DFT results

NbMo2Pt (P42/mmc) by r²SCAN => unit cell dimension a 5.031 angstrom, c-axis lattice parameter 5.071 angstrom
IrPt3Sb8 (R-3, #148), substitutional Bi impurity at the Sb site (Bi_Sb) (next to 3 Pt and 1 Sb), 12.5% Bi doping by r²SCAN => unit cell dimension a 9.258 angstrom, c-axis lattice parameter 11.21 angstrom, average distance from the dopant site to its 4 nearest neighbors 2.791 angstrom, per-atom volume change ΔV/V_0 1.449 %
CaYO2Cl (C2/m, #12) by HSE => unit cell dimension a 12.12 angstrom, cell length b 3.979 angstrom, c-axis lattice parameter 7.950 angstrom
ZnAs2 (I4122, #98) by r²SCAN => unit cell dimension a 7.652 angstrom, c-axis lattice parameter 4.404 angstrom
ilmenite-type ZnTiO3, substitutional Be impurity at the Zn site (Be_Zn), 1/8 substitution by r²SCAN => unit cell dimension a 5.040 angstrom, c-axis lattice parameter 13.95 angstrom, average distance from the dopant site to its 6 nearest neighbors 2.246 angstrom, per-atom volume change ΔV/V_0 -0.714 %
Ag11CuSn3Sb (Pmm2, #25), substitutional Cd impurity at the Ag site (Cd_Ag) (site 6 of 6), 1/22 substitution by r²SCAN => unit cell dimension a 4.796 angstrom, cell length b 11.97 angstrom, c-axis lattice parameter 5.221 angstrom, average distance from the dopant site to its 12 nearest neighbors 3.037 angstrom, per-atom volume change ΔV/V_0 0.793 %
ordered Ga0.75Al0.25N (Pmm2, #25), substitutional Si impurity at the N site (Si_N) (next to 1 Al and 3 Ga), 1/16 substitution by r²SCAN => unit cell dimension a 3.219 angstrom, cell length b 6.417 angstrom, c-axis lattice parameter 4.528 angstrom, average distance from the dopant site to its 4 nearest neighbors 2.259 angstrom, per-atom volume change ΔV/V_0 5.062 %
Sr2CaZn9 (C2/m, #12) by r²SCAN => unit cell dimension a 9.706 angstrom, cell length b 5.604 angstrom, c-axis lattice parameter 9.265 angstrom